First-principles data

Formula; Space group; System; Theory; Result; expt.
N4 Sc1 Zr4 (110) surface; I4/m, No. 87; -; DFT (r2SCAN); γ_surf 2.13 J/m2; -
Gd2 O3; R-3c, No. 167; temperature: 300; Boltzmann equation in PET-OMat, on a structure that the potential relaxed and DFT didn't; "mean LTC at 300 K (phonon Boltzmann equation, machine-learned force field) 8.33 W m⁻¹ K⁻¹; highest principal lattice thermal conductivity at 300 K from the Peierls–Boltzmann equation with a machine-learned force field 8.61 W m⁻¹ K⁻¹; smallest eigenvalue of κ_lat (ML potential, phonon BTE, T = 300 K) 7.78 W m⁻¹ K⁻¹; ratio of κL along the most conductive direction to that along the least conductive at 300 K (Boltzmann transport, ML interatomic potential) 1.11; mean phonon thermal conductivity κph at 300 K for isotopically pure material (Boltzmann transport, machine-learned force field) 8.38 W m⁻¹ K⁻¹; average phonon linewidth-to-frequency ratio at 300 K from the Boltzmann transport equation with a machine-learned interatomic potential 2.44 %"; Gd2 O3 (Ia-3): thermal conductivity = 0.1 W/(cm K)
Ca2Ge3O8; C2/m; (110) surface; DFT (r2SCAN); γ_surf 0.98 J/m2; -
As2 O6 Tl1; P-31m, No. 162; -; G₀W₀@r2SCAN; "Fermi-level band narrowing in r2SCAN-based single-shot GW -5 %; occupied bandwidth from G₀W₀ on top of r²SCAN 2.24 eV; quasiparticle residue ZF at the Fermi surface in G₀W₀ starting from r2SCAN 0.57"; -
LiCuMn5Te8; P3m1; -; DFT (r2SCAN); B0 46 GPa; -
Cd1 K2 Se2 Si1 Te2; Fmm2, No. 42; -; hybrid DFT (HSE06); formation energy per atom -0.84 eV/atom; -
AlAsO4; Cmmm; temperature: 300; hybrid DFT (HSE06); lattice part of the thermal conductivity parallel to c at 300 K (Boltzmann transport theory, HSE06 hybrid DFT) 70.75 W m⁻¹ K⁻¹; -
Al15 Co17; Fm-3m, No. 225; gap: HSE06, wavelength: 248, period: 100, width: 30, height: 150; r2SCAN, with independent particles; "Re(ñ) of the film at 248 nm 2.85; Im(ñ) of the film at 248 nm 1.56"; -
CsNa7Br2; P4/mmm; -; optB86b-vdW; formation energy per atom -0.64 eV/atom; -
Al3 Ga1 N4; R3m, No. 160; -; DFT (r2SCAN); "shear modulus G 126 GPa; E 315 GPa"; -
Pb1 Po1 Sn2 Te2 (11-23) surface; P3m1, No. 156; -; r2SCAN+rVV10; γ_surf 0.41 J/m2; -
Ba2 Ga1 H2 Li1 P2 (112) surface; P-4m2, No. 115; -; DFT (r2SCAN); ionization energy 3.90 eV; -
Pb3Se2S; P-3m1; gap: G0W0, wavelength: 365, period: 100, width: 30, height: 150; Meep, on r2SCAN+rVV10 with the gap of G₀W₀@r2SCAN; "wire grid polarizer contrast ratio at 365 nm 46.8 dB; wire grid polarizer transmission (365 nm) 61 %"; -
K5 Na2 Sr2 Te3; P-3m1, No. 164; -; r2SCAN+rVV10; formation energy per atom -0.89 eV/atom; -
hexagonal close-packed Al; -; -; r2SCAN, for the best-conducting or the mean polarisation; ħω_p of the lowest plasmon (most conductive polarisation or polarisation average) 16.02 eV; -
Bi1 La1 O6 Pt1; P312, No. 149; temperature: 300; Boltzmann equation in PET-MAD, on a structure that the potential relaxed and DFT didn't; "ratio of coherences' conductivity κC to total lattice thermal conductivity at 300 K (Boltzmann equation, machine-learned force field) 2.08 %; τ_4ph⁻¹/τ_tot⁻¹ for heat-carrying phonons at T = 300 K (machine-learned potential, Boltzmann equation) 4.1 %; mean free path above which phonons carry half of the heat at 300 K (Boltzmann transport, machine-learned potential) 26.3 nm; κL along a at 300 K (MLIP, BTE) 6.11 W m⁻¹ K⁻¹; lattice thermal conductivity κb at 300 K from BTE calculations with an ML potential 6.11 W m⁻¹ K⁻¹; MLIP-based BTE lattice thermal conductivity along c at 300 K 4.56 W m⁻¹ K⁻¹"; -